DFT results

r²SCAN gives CaMgNi$_{3}$O$_{8}$ (No. 8) an energy of mixing from Ca2Ni3O8 and Mg2Ni3O8 in the C2/m structure of 22.34 meV/atom.